Computed values

amorphous Ga2O3, Ga atom (bonded to 5 O; 3.33 Å from the defect) at an O vacancy (charge 0; the missing O was bonded to 3 Ga; nearest metals Ga at 1.4 Å, Ga at 1.7 Å, Ga at 2.5 Å, Ga at 3.3 Å and Ga at 3.4 Å) by r2SCAN meta-GGA (remark: not checked against measurements; a learned potential made the glass; with the core hole its sign may differ) → initial-state Ga 1s core-level binding energy shift relative to the Ga average in the defect-free film 0.06 eV, initial-state contribution to the Ga 1s binding energy shift, referenced to the same atom with no defect present -0.02 eV
V_Si with 2 H atoms added, near the interface of Si3N4 on Si(001), 1.2 angstroms inside the silicon from interface 1 by r2SCAN meta-GGA (remark: one site in one model; this method missed its lab check) → d(N-H), q = 0 1.031 Å, N-H stretch harmonic vibrational frequency in the 0 charge state 3120 cm^-1, anharmonically corrected N-H stretching frequency, q = 0 2849 cm^-1, harmonic ν(N-D) at q = 0 2280 cm^-1, anharmonic N-D LVM wavenumber, q = 0 2137 cm^-1
Ta2N (ditantalum nitride) [P-31m, trigonal], vacancy-mediated migration of Cd, replacing tantalum, with a tantalum-site vacancy as its partner by RPBE on r2SCAN geometries (remark: not checked against measurements) → solute–vacancy binding energy (positive = attractive) 0.44 eV
GaP (F-43m) with Si on 3.12% of the P sites (7.7×10²⁰ cm⁻³), periodic array of neutral dopants, at the undoped r2SCAN lattice, no spin-orbit coupling by HSE06 on r2SCAN geometries (remark: not checked against measurements) → energy separation of the L valley from the lowest conduction band minimum in the undoped crystal 0.240 eV, doping-induced change in the conduction valley offset EL − Ec 0.006 eV, position of the Γ conduction-band minimum relative to Ec before doping 0.508 eV, change with doping in the energy of the zone-centre valley relative to the conduction band edge 0.113 eV
interstitial Y in OH-containing a-SiO2 at one OH group per six Si, q = +3 e, Fermi level in mid-gap, arithmetic mean over the global-minimum sites of the cells by HSE06 on r2SCAN geometries (remark: not checked against measurements; the glass is a bond-switching model) → solution energy relative to a free yttrium atom -5.25 eV
the gas-phase abstraction Ti(CH3)Cl3 + OH → Ti(CH2)Cl3 + H2O by ωB97M-V//ωB97X-D3(BJ) (remark: this method missed its lab check on transition metals' reaction enthalpies) → ΔH of reaction at 298 K -74.2 kJ/mol, reaction Gibbs free energy (T = 100 °C, p = 1 bar) -85.8 kJ/mol, reaction Gibbs free energy (T = 200 °C, p = 1 bar) -88.5 kJ/mol, reaction Gibbs free energy (T = 300 °C, p = 1 bar) -91.2 kJ/mol, reaction Gibbs free energy (T = 400 °C, p = 1 bar) -93.7 kJ/mol
a-InGaZnO (In:Ga:Zn = 10:1:1), O atom (bonded to 3 In and 1 Ga at 1.86 to 2.36 Å), pristine structure from quench run 5 by r2SCAN meta-GGA (remark: such values missed their lab check; a learned potential made the glass) → C_Q (e²qQ/h) of ¹⁷O 2.41 MHz, quadrupole asymmetry parameter η 0.89
fluorinated bixbyite In2O3(111), with 3.4 F per nm², ligand transfer F* + AlH(CH3)2 → H* + AlF(CH3)2, which hands H to a top In atom (originally bonded to 3 O and 3 F), 1.78 nm² cell by r2SCAN+rVV10 (remark: not checked against measurements) → net reaction energy including product desorption, relative to the separated reactants -0.29 eV, reaction energy before product desorption, relative to the separated reactants -1.74 eV, energy change on desorption of the gaseous product 1.45 eV
amorphous Ga-Zn oxide (Ga:Zn = 2:1), O atom (bonded to 2 Ga and 1 Zn; 1.60 Å from the defect) at an O vacancy (charge 0; the missing O was bonded to 3 Ga; nearest metals Ga at 1.4 Å, Ga at 2.2 Å, Ga at 2.8 Å, Zn at 3.3 Å and Ga at 3.3 Å) by HSE06 on r2SCAN geometries (remark: such values missed their lab check; a learned potential made the glass) → C_Q (e²qQ/h) of ¹⁷O 5.31 MHz
gas-phase protolysis NiH(tmeda)Cl + H2 → NiH2(tmeda) + HCl, tmeda: tetramethylethylenediamine by collision-limit rate theory on PW6B95-D3(BJ)//ωB97X-D3(BJ) (remark: the same calculation in ωB97M-V missed its lab check on rates; no saddle was found, and the real rate may be far lower; a ground state's spin is unsure; needs a change of spin, so may be far slower) → decadic logarithm of an upper limit on the high-pressure rate constant k∞ (cm³ molecule⁻¹ s⁻¹) on the triplet potential energy surface at 100 °C -28.6, decadic logarithm of an upper limit on the high-pressure rate constant k∞ (cm³ molecule⁻¹ s⁻¹) on the triplet potential energy surface at 200 °C -24.5, decadic logarithm of an upper limit on the high-pressure rate constant k∞ (cm³ molecule⁻¹ s⁻¹) on the triplet potential energy surface at 300 °C -21.8, decadic logarithm of an upper limit on the high-pressure rate constant k∞ (cm³ molecule⁻¹ s⁻¹) on the triplet potential energy surface at 400 °C -19.9
Pd_2 on clean TaC(100), most stable structure located, not reacted with the substrate by RPBE (remark: the same calculation in r2SCAN+rVV10 missed its lab check; this method wrongly makes the bulk metal magnetic) → formation energy per atom with respect to bulk metal 0.25 eV
the reaction N2H4* + Br* → NH2NH* + HBr* on Mo/N-terminated β-Mo2N(001) by harmonic transition-state theory on rev-vdW-DF2 (remark: this method missed its lab check on barriers; a lower minimum lies just before the saddle; no saddle, and the path may rise further) → log10 of the forward rate coefficient in s⁻¹ per surface site at 200 °C, for unit coverages of the reactants -4.0, log10 of the forward rate coefficient in s⁻¹ per surface site at 300 °C, for unit coverages of the reactants -0.9, log10 of the forward rate coefficient in s⁻¹ per surface site at 400 °C, for unit coverages of the reactants 1.4
clean Ru(0001) surface, N atom (bonded to 2 C and Ta) of intact adsorbed Ta(NtBu)(NEt2)3, 0.63 nm⁻² coverage by PBEsol ΔSCF on r2SCAN+rVV10 geometries (remark: not checked against measurements) → core-level N 1s binding-energy shift (relative to N bonded to 2 C and Ta in gaseous Ta(NtBu)(NEt2)3, after adding the adsorbate-free surface's work function) 0.04 eV
SiO2 on Si0.75Ge0.25(001) strained to Si, Si dangling bond (backed by two Si and one Ge, a centre of the Pb family) near the interface, 0.9 Å into the Si0.75Ge0.25 from interface 1, total charge 0, reaction: Si-H + NH3 → Si-NH2 + H2 by r2SCAN meta-GGA (remark: one path at one site in one model; only H's modes are counted, with one too many at the saddle; not checked against measurements) → zero-point energy correction to the forward activation energy, with hydrogen -0.089 eV, ZPE correction to Ea,fwd with D in place of H -0.063 eV, ZPE(transition state) − ZPE(final state) for hydrogen 0.071 eV, ZPE(transition state) − ZPE(final state) for deuterium 0.050 eV, ΔE_ZPE (reaction, H) -0.160 eV, ΔZPE of reaction for D -0.113 eV
HfSiO4 [I41/amd], Cu on Hf's site, net spin 2 μB at charge -1 and 1 μB at charge -2 by HISS (remark: such barriers missed their lab check, and real ones can be far lower) → Marcus barrier for hole capture in charge state -2 0.05 eV
β-Si3N4(0001) with 6.0 NH2/nm² and 6.0 NH/nm², band of the symmetric C-H stretch of CH3 bonded to C (2 modes per cell) at the reacting site after the step Ru(dmbd)(CO)3 → Ru(dmbd)(CO)2* + CO (dmbd = 2,3-dimethylbutadiene), cell area 1.5 nm² by DFT (PBEsol) (remark: not checked against measurements; the product may have lower forms) → surface-normal component of the infrared intensity per cell 9.6 km/mol